First-principles data

With optB88-vdW, we obtain for CdGe2SnO5 (space group No. 156) (with the lattice vectors of ZnGe2SnO5) a N(E) within ~0.2 eV of E_F of 0.125 states/eV per atom. Calculations on MnP-type platinum silicide (uniaxial strain ε = +2% along [001]) with PBEsol yield a N(E) within ~0.2 eV of E_F of 0.249 states/eV per atom, an elastic strain energy of 3.697 meV atom⁻¹ and a uniaxial stress (+ tensile, − compressive) of 3.783 GPa. Calculations on Zn2SSe (space group No. 129) with PBEsol yield a N(E) within ~0.2 eV of E_F of 0.241 states/eV per atom. Calculations on C15 TaV2 (space group No. 227) (+1.6% [111] uniaxial strain, lateral dimensions fixed) with PBEsol yield a N(E) within ~0.2 eV of E_F of 1.308 states/eV per atom, an elastic strain energy of 2.698 meV atom⁻¹ and a uniaxial stress (+ tensile, − compressive) of 3.937 GPa. Calculations on HfTaC2 (space group R-3m) with r2SCAN yield a N(E) within ~0.2 eV of E_F of 0.263 states/eV per atom and a mean carrier speed at the Fermi energy of 7.998 10⁵ m/s. Calculations on W2Mo (space group No. 69) with LDA yield a N(E) within ~0.2 eV of E_F of 0.507 states/eV per atom and a mean carrier speed at the Fermi energy of 7.828 10⁵ m/s. Calculations on T′-La2PdO4 (space group I4/mmm) with WC (remark: doubtful) yield a N(E) within ~0.2 eV of E_F of 0.355 states/eV per atom. Calculations on NiCu2Al (space group R-3m) with LAK yield a N(E) within ~0.2 eV of E_F of 0.629 states/eV per atom and a mean carrier speed at the Fermi energy of 4.209 10⁵ m/s. With LAK, we obtain for CaZrPd4P4 (space group No. 12) (+1% biaxial strain parallel to (100), zero out-of-plane strain) a N(E) within ~0.2 eV of E_F of 0.306 states/eV per atom. With LDA, we obtain for GaB2N2As (space group No. 156) (with the lattice vectors of GaB2N2P) a N(E) within ~0.2 eV of E_F of 0.052 states/eV per atom. Calculations on Hf2MoN3 (space group No. 164) with TPSS yield a N(E) within ~0.2 eV of E_F of 0.457 states/eV per atom. With PBEsol, we obtain for Ti4WC5 (space group No. 166) (+2% [0001] uniaxial strain, lateral dimensions fixed) a N(E) within ~0.2 eV of E_F of 0.229 states/eV per atom, an elastic strain energy of 6.316 meV atom⁻¹ and a uniaxial stress (+ tensile, − compressive) of 10.41 GPa. With PBEsol, we obtain for Cd2Si2Sb3I3 (space group Cm) a N(E) within ~0.2 eV of E_F of 0.340 states/eV per atom. Calculations on LiScAuSn (space group F-43m) with LDA yield a N(E) within ~0.2 eV of E_F of 0.567 states/eV per atom and a mean carrier speed at the Fermi energy of 3.940 10⁵ m/s. Calculations on AuSn8Sb (space group C222) with r2SCAN yield a N(E) within ~0.2 eV of E_F of 0.448 states/eV per atom. Calculations on TiW2Ge3Si3 (space group Cm) with PBE yield a N(E) within ~0.2 eV of E_F of 0.307 states/eV per atom. Calculations on Re3Ir5 (space group No. 25) with PBEsol yield a N(E) within ~0.2 eV of E_F of 0.709 states/eV per atom. With AM05, we obtain for rock-salt indium nitride a N(E) within ~0.2 eV of E_F of 0.050 states/eV per atom and an E − E_WZ of 139.6 meV atom⁻¹. Calculations on NiAgPt2 (space group P4/mmm) (on the lattice of NiAgCu2) with LDA yield a N(E) within ~0.2 eV of E_F of 1.162 states/eV per atom and a maximum atom-resolved spin moment of 0.000 μB. With PBE, we obtain for RbRu2Ge2 (space group No. 70) (+1% (100) biaxial strain) (remark: doubtful) a N(E) within ~0.2 eV of E_F of 0.523 states/eV per atom. Calculations on PbZn2PSb (space group P4mm) (at 3 GPa) with PBE yield a N(E) within ~0.2 eV of E_F of 0.409 states/eV per atom. With PBEsol, we obtain for TiVSiGe (space group No. 6) (+0.8% (010) biaxial strain) a N(E) within ~0.2 eV of E_F of 0.644 states/eV per atom, a mean carrier speed at the Fermi energy of 3.406 10⁵ m/s, an elastic strain energy of 0.843 meV atom⁻¹ and a mean biaxial stress (tension positive) of 1.227 GPa. Calculations on TaMoN2 (space group No. 25) with PBE yield a N(E) within ~0.2 eV of E_F of 0.397 states/eV per atom, a mean carrier speed at the Fermi energy of 4.355 10⁵ m/s, a G_H of 181.9 GPa, a Hill-averaged Young's modulus of 462.7 GPa, a direction-averaged ω_p of 4.629 eV and an orientation-averaged ρλ product of 11.41 10⁻¹⁶ Ω m². Calculations on C54 TiSi2 (space group Fddd) (-1% biaxial strain in the (001) plane) with LDA yield a N(E) within ~0.2 eV of E_F of 0.361 states/eV per atom, an elastic strain energy of 3.170 meV atom⁻¹ and a mean biaxial stress (tension positive) of -3.779 GPa. With LDA, we obtain for LiGa (space group No. 227) a N(E) within ~0.2 eV of E_F of 0.184 states/eV per atom and a mean carrier speed at the Fermi energy of 5.541 10⁵ m/s. With LDA, we obtain for PdSi (palladium monosilicide) (space group No. 198) a N(E) within ~0.2 eV of E_F of 0.316 states/eV per atom. Calculations on PdO2 (space group P42/mnm) (at 8 GPa) with r2SCAN yield a N(E) within ~0.2 eV of E_F of 0.646 states/eV per atom. With PBEsol, we obtain for LaRe2SiC (space group No. 63) a N(E) within ~0.2 eV of E_F of 0.476 states/eV per atom. With PBE, we obtain for ScInSn (space group No. 216) (with the lattice vectors of ScAuSn) a N(E) within ~0.2 eV of E_F of 0.822 states/eV per atom, a mean carrier speed at the Fermi energy of 4.115 10⁵ m/s, a single-crystal elastic constant C11 of 89.51 GPa, a single-crystal elastic constant C12 of 95.15 GPa and a single-crystal elastic constant C44 of -24.71 GPa. Calculations on a 2D sheet of SnZrSe2Te2 (biaxially strained in plane by +1.2%) with PBE (remark: doubtful) yield a N(E) within ~0.2 eV of E_F of 0.222 states/eV per atom. With PBEsol, we obtain for TiRh (space group No. 221) (with the lattice vectors of MnRh) a N(E) within ~0.2 eV of E_F of 1.286 states/eV per atom, a mean carrier speed at the Fermi energy of 3.687 10⁵ m/s, a single-crystal elastic constant C11 of 227.2 GPa, a single-crystal elastic constant C12 of 322.1 GPa and a single-crystal elastic constant C44 of 89.95 GPa. With rev-vdW-DF2, we obtain for WPI (space group P-6m2) a N(E) within ~0.2 eV of E_F of 0.652 states/eV per atom.